DFT results

| Crystal | Symmetry | Method | Undoped conductivity over relaxation time (900 K) [×10¹⁸ per Ω m s] |
|---|---|---|---|
| CaAg2F8 | I422 | r2SCAN + spin-orbit coupling | 0.00021 |